Calculated properties

A Ga atom (bonded to 4 O; 2.94 Å from the defect) at an O vacancy (charge +2; the missing O was bonded to 2 In and 1 Zn; nearest metals In at 2.2 Å, Zn at 2.5 Å, Ga at 2.9 Å, In at 3.4 Å and Zn at 3.5 Å) in a-InGaZnO₄ model prepared by cooling at 3 K/ps was studied in r2SCAN (remark: not checked against measurements; a learned potential made the glass; without the cell's charged background, about 0.2 eV higher per unit of positive charge; with the core hole its sign may differ), where its initial-state Ga 1s core-level shift (CLS) from the mean Ga binding energy in the defect-free film equals 0.39 eV and its initial-state Ga 1s core-level binding energy shift relative to the same atom in the defect-free structure equals 0.17 eV.